Crystal & Symmetry & Functional & Remark & Result \\
\hline
MnScLiNaSe$_4$ & P2/m, No. 10 & DFT (PBEsol) & - & incompressibility 48 GPa \\
IrTiP & P-62m, No. 189 & PBEsol+DMFT & - & calculated VBM–CBM gap 0.00 eV \\
GaRuAl & Cmcm, No. 63 & DFT (PBEsol) & doubtful: the average over energy may be far from the value at the Fermi level itself, and can even change the other way & N(E) within ~0.2 eV of E$_F$ 0.214 states/eV per atom \\
Al$_6$P$_3$As$_2$Sb & P3m1, No. 156 & DFT (r2SCAN) & - & average electron effective mass 0.37 mₑ \\